At the DFT-r2SCAN level, monoclinic CaGdAgS₃ (C2/m) shows an average spin moment per Gd atom including induced moments of 7 μB.
At the r2SCAN+U level, triclinic La₄Co₃FeO₁₂ (P1̄) shows an average spin moment per Fe atom including induced moments of 5 μB.
At the DFT-r2SCAN level, monoclinic La₃Fe₂Si₄ (C2/m) shows an average spin moment per Fe atom including induced moments of 2.25 μB.
According to DFT-r2SCAN, tetragonal VAuGa (P4/nmm) (remark: With all its spins parallel, the crystal lies 29 meV per spin above this order in r2SCAN, which is far less than in the model. So its spins don't follow the model, and none of these values can be relied on) has an average spin moment per V atom including induced moments of 1.48 μB.
According to DFT-r2SCAN, FeGa2Se4 (I-4) has an average spin moment per Fe atom including induced moments of 4 μB.
At the r2SCAN+U level, EuCuP (P63/mmc) shows an average spin moment per Eu atom including induced moments of 7.01 μB.
At the r2SCAN+U+rVV10 level, KPbTiCl6 (Cc) shows an average spin moment per Ti atom including induced moments of 1 μB.
According to DFT-r2SCAN, cubic Co₅FeS₈ (F4̄3m) has an average spin moment per Fe atom including induced moments of 3.62 μB.
According to DFT-r2SCAN, cubic MgCoIrGa (F4̄3m) has an average spin moment per Co atom including induced moments of 0.97 μB.
According to DFT-r2SCAN, C15 CaIr₂ (Fd3̄m) has an average spin moment per Ir atom including induced moments of 0.22 μB.
According to r2SCAN+U, alpha-PbO2-type manganese(II) fluoride has an average spin moment per Mn atom including induced moments of 5 μB.
At the r2SCAN+U+rVV10 level, orthorhombic Cs₃WBr₈ (Cmc2₁) shows an average spin moment per W atom including induced moments of 1 μB.